Hf2AgCu (P4mm), (110) facet, 11.7 Å thick by GAM => DOS within ~0.2 eV of EF 0.627 states/eV per atom
Ba2Pd6GeAs (R-3m) by PBEsol => DOS within ~0.2 eV of EF 0.413 states/eV per atom, GH 26.09 GPa, E_Hill 71.86 GPa, elastic stiffness c11 147.6 GPa, elastic stiffness c12 74.40 GPa, elastic stiffness c13 76.19 GPa
PrCuSb2 (P4/nmm) by r²SCAN => DOS within ~0.2 eV of EF 0.533 states/eV per atom, spin polarization P close to the Fermi level 45.58 %, largest on-site spin moment 2.130 μB
Ti3CoZn2 (P4/mmm) by TASK => DOS within ~0.2 eV of EF 0.654 states/eV per atom
TaRh2 (Cmmm), (010) facet, 17.9 Å thick by r2SCAN+rVV10 => DOS within ~0.2 eV of EF 0.506 states/eV per atom
MoCr (Cmmm), (010) facet, 12.8 Å thick by LDA => DOS within ~0.2 eV of EF 0.835 states/eV per atom
TaFe2Pt (I-4m2), (100) facet, 7.4 Å thick by HSEsol => DOS within ~0.2 eV of EF 0.436 states/eV per atom, spin polarization P close to the Fermi level 3.51 %, largest on-site spin moment 3.315 μB
Ag5Sn, (010) film, ~9 Å thick ({110} of the parent cubic lattice), outermost Ag replaced by Au by r²SCAN => DOS within ~0.2 eV of EF 0.251 states/eV per atom
TaNbWMo3 (P2_1/m), (001) facet, 8.5 Å thick by HSE06 => DOS within ~0.2 eV of EF 0.728 states/eV per atom
Pd8Ga2Ge (Immm), (001) facet, 11.4 Å thick by r²SCAN => DOS within ~0.2 eV of EF 0.400 states/eV per atom
Y5PtZn4 (P4/mmm) by HSEsol => DOS within ~0.2 eV of EF 0.593 states/eV per atom
Fe2IrRh6 (C2/m), (001) facet, 12.9 Å thick by r2SCAN+rVV10 => DOS within ~0.2 eV of EF 1.179 states/eV per atom, spin polarization P close to the Fermi level 13.73 %, largest on-site spin moment 3.421 μB
HfZrBiSb, (11-20) film, approximately 10 Å thick by LDA => DOS within ~0.2 eV of EF 0.696 states/eV per atom
BaMg2Au (R3m) by PBEsol => DOS within ~0.2 eV of EF 0.625 states/eV per atom, ⟨vF⟩ 4.885 10⁵ m/s, GH 13.25 GPa, E_Hill 34.92 GPa, elastic stiffness c11 66.33 GPa, elastic stiffness c12 34.09 GPa
Sc4RhCu2Ga (R-3m) by r2SCAN+D3(BJ) => DOS within ~0.2 eV of EF 0.581 states/eV per atom
Ca2RhGeSn (C2/m), (010) facet, 8.8 Å thick by HSEsol => DOS within ~0.2 eV of EF 0.315 states/eV per atom
Co2Hf3Si4 (C2/m), (110) facet, 14.2 Å thick by WC => DOS within ~0.2 eV of EF 0.641 states/eV per atom
Au3Sn2 (Fdd2), (100) facet, 8.6 Å thick by OFR2 => DOS within ~0.2 eV of EF 0.352 states/eV per atom
NbNiGe (Pnma), (010) facet, 5.6 Å thick by HSE06 => DOS within ~0.2 eV of EF 0.518 states/eV per atom
Ba2Sr6Au (Fm-3m) by r²SCAN (remark: doubtful) => DOS within ~0.2 eV of EF 1.216 states/eV per atom
Li2AuSn2 (I4_1/amd), (001) facet, 4.9 Å thick by r2SCAN+SOC (remark: doubtful) => DOS within ~0.2 eV of EF 0.559 states/eV per atom
TiNb, (110) film, ≈10 Å thick, Nb → Ta substitution at the outermost Nb sites by HSE12s => DOS within ~0.2 eV of EF 1.482 states/eV per atom
MnFe7 (I4/mmm), (100) facet, 9.9 Å thick by BEEF-vdW => DOS within ~0.2 eV of EF 1.049 states/eV per atom, spin polarization P close to the Fermi level 13.93 %, largest on-site spin moment 2.675 μB
BaCaLa (P4/nmm), (100) facet, 3.9 Å thick by PBEsol (remark: doubtful: a label or description may not fit the structure that was computed) => DOS within ~0.2 eV of EF 1.901 states/eV per atom